DFT results

AgAuMgTi (F4̄3m) / GGA-PBEsol / bulk modulus K: 118 GPa
AuIn₂Ni (R3m) / GGA-PBEsol / average DOS within approximately ±0.2 eV of the Fermi level: 0.509 states/eV per atom / Fermi-surface average of vF: 5.736 10⁵ m/s / elastic constant C11: 71.87 GPa / elastic constant C12: 73.32 GPa / elastic constant C13: 82.60 GPa / elastic constant C33: 134.9 GPa